Calculated properties

Calculations on ordered Nb0.5Ta0.5 (No. 65) with RPBE yield a calculated electronic band gap of 0.00 eV.

With GW (G0W0 from PBE), we obtain for InBAl2N4 (No. 156) a calculated electronic band gap of 2.15 eV.